B2C2Lu [P4/mbm]
functional: r²SCAN
remark: metallic, and in good metals electrons carry most of the heat
electronic thermal conductivity by Wiedemann Franz at 300 K: 38 W/(m K)
bulk over shear modulus: 1.50
longitudinal sound speed: 6.94 km/s
transverse sound speed: 4.12 km/s
mean sound speed: 4.57 km/s
Debye temperature: 638 K
minimum lattice thermal conductivity: 1.9 W/(m K)